Simulation summary

K2TeS3 (potassium thiotellurite) (space group P2_1/c, No. 14), Nb_Te center, 1 out of 4 by HSE06 hybrid DFT (remark: doubtful: the run may have ended in a false, metastable or unconverged electronic or spin state) -> computed widest gap near the Fermi level 1.416 eV, computed gap between filled and empty levels 0.000 eV, net spin moment of the cell 0.000 μB, largest spin moment on one atom 0.000 μB
Y4ZnN3 (space group P63/mmc), neutral N interstitial, 48-atom cell, from the pure elements by GGA-PBEsol -> formation energy -1.14 eV